DFT results

NbMnGa intermetallic (space group P63/mmc)
functional: DFT (PBEsol)
Hill-averaged Poisson ratio: 0.303
polycrystalline longitudinal sound velocity: 5.422 km/s
isotropic aggregate VS: 2.885 km/s
Debye temperature (elastic): 394.4 K